When half-Heusler FeTeTi is calculated with DFT-r2SCAN, the V/N is 16.6 Å³/atom. When NaCl-type SSc is calculated with DFT-r2SCAN, the calculated density is 3.62 g cm⁻³, the atomisation energy per atom is 5.60 eV/atom and the Fermi-level density of states is 0.512 per eV per atom. As measured, SSc (Fm-3m) has a density of 3.59 g/cm³ (pycnometry).